[r²SCAN+U] CoF2 (P42/mnm): formation enthalpy = -2.4 eV/atom [observed: formation enthalpy = -666 kJ/mol (tetragonal)]
[DFT (r2SCAN)] monoclinic NbFe2Au7 (#12): formation enthalpy = 0.0 eV/atom
[r²SCAN+U+rVV10] triclinic CrVF7 (#2): formation enthalpy = -3.0 eV/atom
[r²SCAN+rVV10] Ag2Bi4Te7 (P21/m), no spin: formation enthalpy = -0.2 eV/atom
[DFT (r2SCAN)] trigonal AgPtAuO2 (#164): formation enthalpy = -0.3 eV/atom
[DFT (r2SCAN)] LaCr2B3 (P-3m1): formation enthalpy = -0.3 eV/atom
[DFT (r2SCAN)] trigonal LaPtNbO6 (#149): formation enthalpy = -2.4 eV/atom
[r²SCAN+rVV10] monoclinic ZrRuF8 (#12): formation enthalpy = -3.0 eV/atom
[DFT (r2SCAN)] YAu3O6 (P-1): formation enthalpy = -1.1 eV/atom
[r²SCAN+rVV10] Al2MoTe4 (C2/m): formation enthalpy = -0.4 eV/atom
[DFT (r2SCAN)] MgInN (P-3m1): formation enthalpy = -0.4 eV/atom
[r²SCAN+rVV10] orthorhombic Ag4Se (#63): formation enthalpy = 0.0 eV/atom
[DFT (r2SCAN)] monoclinic Nb5Rh4B6 (#9): formation enthalpy = -0.7 eV/atom
[DFT (r2SCAN)] Sr5CoP4 (Cmmm): formation enthalpy = -1.0 eV/atom
[DFT (r2SCAN)] cubic Cs8TeSe3 (#221): formation enthalpy = -1.3 eV/atom
[r²SCAN+rVV10] BiAl2Se5 (C2/m): formation enthalpy = -0.6 eV/atom